NbMoS2Se2, tellurium incorporated on the sulfur sublattice (next to 1 Mo and 2 Nb) in a sheet, substitution level 1/12
functional: PET-OMAD-S (machine-learned potential)
substitution energy: 1.0 eV

Nb3Te4 (P63/m), cadmium incorporated on the niobium sublattice, substitution level 1/18
functional: r2SCAN meta-GGA
a: 10.82 angstrom
c-axis lattice parameter: 3.720 angstrom
mean distance between the dopant and its 8 nearest neighbours: 3.037 angstrom
change in cell volume per atom: 1.832 %

CaHgBr2 (R-3m), (11-20) surface, 4.1 Å film
functional: HSE06 hybrid DFT
E_surf: 0.1 J/m²

ordered In0.25Ga0.75P0.25As0.75 (Pmm2), neutral phosphorus-site vacancy, 32-atom simulation cell
functional: Hartree-Fock
total spin moment ms of the cell: 1 μB
maximum spin magnetic moment on a single atom: 0.170 μB